DFT results

Mg6SeS5 in C2/m, Li on Mg's site, site 4i at 0.26 0 0.75
functional: r2SCAN with HSE06 band edges
remark: further charges may be stable
emission width at 300 K (electron capture at charge 0): 0.45 eV

Cd2SnGeP4 in #82, neutral Va(Cd), under Cd-rich growth conditions, 2a site at x = 0, y = 0, z = 0
functional: r2SCAN
formation energy: 2.93 eV

ZnTe in #186, Co(Zn), growth environment in which the defect forms most readily, lattice site 2b (1/3, 2/3, 0.12)
functional: r2SCAN+rVV10 with HSE06 band edges
remark: further charges may be stable
formation energy with Fermi level in mid gap: 0.37 eV

Zn2Fe3RhO8(01-12) surface in #166, top layer half a layer of Zn, then Fe2O4, from the bulk band edges
functional: HSE06
ionization energy: 6.14 eV

BaCaPdGa in #160
functional: r2SCAN+rVV10
site moments (Pd): 0.07 μB
site moments (Ga): 0.05 μB

Ba3Sn2O7 in I4/mmm, interstitial H
functional: DD-RSH-CAM
transition level above valence band (+1/-1): 4.46 eV
transition level below conduction band (+1/-1): 0.38 eV

antifluorite Na2Te(110) surface, top layer Na2Te, then Na2Te
functional: r2SCAN+rVV10
surface energy: 0.38 J/m²

SrIr2P2 in P3221, (0001) surface, ending in half a plane of Ir over P, from the bulk band edges
functional: r2SCAN
electron affinity: 3.59 eV

BaHfN2 in #129, H(i)
functional: DD-RSH-CAM
transition level above valence band (+1/-1): 2.23 eV
transition level below conduction band (+1/-1): 0.38 eV

fluorite-type CaF2 in #225, Mo(i) migration, +2 charge state
functional: HSE06
remark: r2SCAN's barrier changed by -0.50 eV from the smaller supercell to the larger, so it may not be converged in the cell's size; The program warned of excitonic_instability at the lowest form or on the highest hop, so an electronic state may not be the lowest; At the highest saddle the closed shell isn't the lowest electronic state; If the spin changes on the way, to 2 unpaired electrons, the barrier in r2SCAN in the smaller cell could be as low as 3.77 eV; If the spin changes on the way, to 4 unpaired electrons, the barrier in r2SCAN could be as low as 2.74 eV; If the spin changes on the way, to 4 unpaired electrons, the barrier in HSE06 could be as low as 2.74 eV
migration barrier (in all three dimensions): 4.02 eV

Sr5Ga6O14 in #14, N(O), Wyckoff position 4e at (0.34, 0.24, 0.64)
functional: r2SCAN with HSE06 band edges
emission width at 300 K (hole capture at charge -1): 0.62 eV

AgZnInSe3 in #8, small hole polaron
functional: r2SCAN+rVV10
remark: no self-trapped carrier was found
trapping energy: 0.00 eV

ordered AlSb0.5As0.5 in #122, neutral Va(As), As-rich chemical potentials
functional: r2SCAN+rVV10
formation energy: 4.19 eV

BaGeOF4 in #57, Va(F), Wyckoff position 8e at (0.32, 0.58, 0.52)
functional: r2SCAN with HSE06 band edges
remark: further charges may be stable
transition level above valence band (+1/-1): 4.12 eV
transition level below conduction band (+1/-1): 2.16 eV

Cu2MgSiSe2S2 in #42, N(S), in the growth limit that most favours this defect
functional: r2SCAN with HSE06 band edges
formation energy with Fermi level at valence band top (charge 0): 3.01 eV
formation energy with Fermi level at valence band top (charge -1): 3.15 eV

IrAs3 in #204
functional: r2SCAN with HSE06 band edges
p type limit above valence band: -1.51 eV
n type limit below conduction band: -0.26 eV

Sr2ZnAsP(130) surface in #36, top layer Sr, then Zn, from the bulk band edges
functional: HSE06
electron affinity: 1.84 eV

Al2SiO5 in Pnnm, (010) surface, ending in AlO2 (out of AlO4) over half a plane of Si, 2 O (out of AlO4) and O
functional: r2SCAN
outer atoms move out from slab middle (Al): -0.41 Å
outer atoms move out from slab middle (O): 0.10 Å

CsBa2Ta3O10 in #123, Cs(Ba)
functional: r2SCAN with HSE06 band edges
remark: further charges may be stable
unpaired electrons (charge 0): 1
unpaired electrons (charge -1): 0.00

Ca2SnO4 in #55, Ca(i)
functional: r2SCAN with HSE06 band edges
remark: further charges may be stable
transition level above valence band (+2/0): 3.43 eV
transition level below conduction band (+2/0): 1.06 eV

Sm(NH2SO3)3·2H2O in P-1, (010) surface, ending in 3 H over NH2O
functional: r2SCAN+rVV10
remark: 4f levels left out
cleavage energy: 32.2 meV/Å²
filled surface states above valence top: 0.19 eV
empty surface states below conduction bottom: 0.12 eV
tensile surface stress averaged over directions: 0.1 N/m

HfO2 in #29, Mn(i)
functional: r2SCAN with HSE06 band edges
remark: further charges may be stable
emission width at 300 K (hole capture at charge +1): 0.73 eV

Sn2O(CN2) in #56, S(N), at the chemical potentials of the host's decomposition phases
functional: r2SCAN with HSE06 band edges
remark: further charges may be stable
formation energy with Fermi level at valence band top (charge +1): 1.47 eV
formation energy with Fermi level at valence band top (charge -1): 3.74 eV

ErPO4 in #141, O(i), in the growth limit that most favours this defect
functional: r2SCAN with HSE06 band edges
formation energy with Fermi level at valence band top (charge +1): 2.56 eV
formation energy with Fermi level at valence band top (charge 0): 3.63 eV
formation energy with Fermi level at valence band top (charge -1): 7.36 eV
formation energy with Fermi level at valence band top (charge -2): 11.77 eV

monoclinic ZrO2, La(Zr)-C(O) pair
functional: HSE06
remark: the host may rearrange around C_O–La_Zr(+5); C_O–La_Zr(+5) may not be converged; C_O(+6) may not be converged; the host may rearrange around La_Zr(+2)
binding energy (positive if they attract) (Fermi level at the host's own trapped hole's level): 0.79 eV

CdInPSe in #160, Sn(In), in the growth limit that most favours this defect
functional: r2SCAN+rVV10 with HSE06 band edges
formation energy with Fermi level at valence band top (charge +1): -0.83 eV
formation energy with Fermi level at valence band top (charge 0): 0.52 eV

AgZnGaS3 in Cm, Sm on Ag's site, in the growth that favours it most
functional: r2SCAN with HSE06 band edges
remark: further charges may be stable
formation energy with Fermi level at valence band top (charge +2): 0.47 eV
formation energy with Fermi level at valence band top (charge 0): 3.58 eV

Lu2Ge2O7 in #2, O(i), in the growth limit that most favours this defect
functional: r2SCAN with HSE06 band edges
remark: further charges may be stable
formation energy with Fermi level at valence band top (charge 0): 2.01 eV
formation energy with Fermi level at valence band top (charge -1): 3.71 eV
formation energy with Fermi level at valence band top (charge -2): 5.61 eV

Ba2TiGe2O8(110) surface in #100, top layer GeO, then 2 O, from the bulk band edges
functional: HSE06
ionization energy: 7.56 eV

CuInSeS(101) surface in #24, top layer Cu, then Se, from the bulk band edges
functional: HSE06
electron affinity: 4.70 eV

beta-GaS, P(S), in the growth limit that most favours this defect
functional: r2SCAN+rVV10 with HSE06 band edges
formation energy with Fermi level at valence band top (charge 0): 1.51 eV
formation energy with Fermi level at valence band top (charge -1): 2.07 eV

Sr2PO3N in #62, C(O), crystallographic site 8d, x/a = 0.23, y/b = 0.53, z/c = 0.33
functional: HSE06
transition level above valence band (+2/+1): 1.04 eV
transition level below conduction band (+2/+1): 4.21 eV
transition level above valence band (+1/0): 1.98 eV
transition level below conduction band (+1/0): 3.27 eV
transition level above valence band (0/-1): 2.11 eV
transition level below conduction band (0/-1): 3.14 eV